First-principles data

According to DFT (PBEsol), Au/Mo(100) (single adatom) has a shortest interatomic distance to Mo at the equilibrium adsorption site (lowest in energy) of 2.74 Å, a vertical distance above the outermost atom of the clean surface, at the minimum-energy site of 1.67 Å, a Bader charge q in the most favorable site of -0.69 e and an absolute Hirshfeld spin moment of the adatom at its most stable site of 0.00 Bohr magnetons.